First-principles data

At the PBE0-D3(BJ)//ωB97X-D3(BJ) level, the gas-phase protolysis Rh(hfac)(CO)2 + HI → RhI(CO)2 + Hhfac (Hhfac: hexafluoroacetylacetone (enol), hfac: hexafluoroacetylacetonate) (remark: the same calculation in ωB97M-V missed its lab check on transition metals' reaction enthalpies) shows a reaction enthalpy at 298 K of 43.8 kJ/mol.

At the r2SCAN meta-GGA level, an ordered substitutional alloy with Mg occupying 1/8 of the In sites in InP (F-43m) (F-43m In7MgP8 cell, zero net charge, [111] tensile loading, transverse and shear stresses relaxed) shows a volume change (at 15% tensile strain) of 8.8 %, a volume change (at 16.6% tensile strain) of 10.1 %, a volume change (at 17.5% tensile strain) of 11.1 %, a volume change (at 18.1% tensile strain) of 11.7 %, a volume change (at 18.8% tensile strain) of 12.5 % and a volume change (at 20% tensile strain) of 14.4 %.

According to r2SCAN molecular dynamics, the recoil ejection of As from the surface of GaAs(100)-(2×2), ending in As-S pairs (kick along the outward normal to the As atom, which has 2 As-Ga and 1 As-S bonds to the surface and is outermost, 1.28 nm² cell at 0 K) (remark: not checked against measurements) has an outward kinetic energy left to the As once it has escaped (estimated after a recoil of 6.679 eV) of 0.13 eV and an outward kinetic energy left to the As once it has escaped (estimated after a recoil of 6.915 eV) of 0.73 eV.

According to DD-PBE0 on HSE06 geometries, Ir on Al's site in wurtzite AlN (P63mc) (charge -2, spin 1, about C3v symmetry, nucleus: Al with 4 N at 1.87 to 1.90 Å, 5.16 Å from the atom with the most spin, mean of 6 alike) (remark: the isotropic part lacks core polarization) has an isotropic ²⁷Al hyperfine coupling a of 1.33 MHz and an axial ²⁷Al hyperfine coupling b (A∥ = a + 2b) of 0.24 MHz.

At the LAK on r2SCAN geometries level, a Ga atom (bonded to 5 O; 3.30 Å from the defect) at an O vacancy holding one H (charge -1; as H on metal; the missing O was bonded to 3 Ga; nearest metals Ga at 1.8 Å, Ga at 1.8 Å, Ga at 2.0 Å, Ga at 3.3 Å and Ga at 3.6 Å) in a-InGaO (In:Ga = 1:5) (remark: such values missed their lab check; a learned potential made the glass; metals trap two of the electrons, and in HSE06 such forms are almost never as stable as charge +1) shows a quadrupole coupling C_Q of ⁷¹Ga of 7.7 MHz.

According to optB88-vdW on rev-vdW-DF2 geometries, an ordered monolayer of the phosphonic acid C12H27O3P (R-PO(OH)2 → RPO3H* + H*, R = dodecyl, H* on a surface anion) on bare α-Al2O3(1-102) slab (remark: not checked against measurements; a small difference, which magnifies errors; at one density or more, protons moved, so the layer isn't quite the equation's product) has a reaction energy per added molecule (on going from 2.74 to 4.11 per nm², negative if favourable) of -5.7 eV.

According to HSE06 hybrid DFT, interstitial Fe (Fe_i) diffusion in zircon-type ZrSiO4 (path: the lowest for long-range travel along one line, charge +3) (remark: the supercell may bias an open shell's anisotropy; not checked against measurements) has a lowest principal value of the saddle's elastic dipole less the ground state's orientation average (positive if it expands the crystal) of -2.0 eV, a middle principal value of the saddle's elastic dipole less the ground state's orientation average (positive if it expands the crystal) of 1.4 eV and a highest principal value of the saddle's elastic dipole less the ground state's orientation average (positive if it expands the crystal) of 3.9 eV.

At the HSE06 hybrid DFT level, Li on Zn's site next to Mg on Zn's site in InGaZnO4 (P2/m) (Ga and Zn ordered in rows, charge 0, spin 1/2, about C1 symmetry, nucleus: Li with 4 O at 1.94 to 2.03 Å, part of the defect, 2.03 Å from the atom with the most spin) shows a principal ⁷Li hyperfine value (smallest in size) of 2.12 MHz, a principal ⁷Li hyperfine value (middle in size) of -4.97 MHz and a principal ⁷Li hyperfine value (largest in size) of -5.96 MHz.